Computed values

Q: What does derived from G0W0 with the Bethe-Salpeter equation (from r2SCAN) give for monoclinic KMgBr3 in Pm?
A: The calculated absolute deviation of the optical gap from 5.2 eV is 0.86 eV.